Sr₆AuN [#12] by r²SCAN -> minimum optical phonon frequency ω$_{min}$ at the Γ point (imaginary modes negative) 51.41 cm-1